Calculated properties

Cr-Ga compound Cr3Ga in Fm-3m by r2SCAN meta-GGA -> permittivity at 633 nm (ε1) 8.4, permittivity at 633 nm (ε2) 16
Hf3Pd3Sb4 (hafnium palladium antimonide) in I-43d by r2SCAN meta-GGA -> electrons per atom (filled shells, Sb 5p) 3.6, band centre from the valence band top (filled shells, Sb 5p) -3.14 eV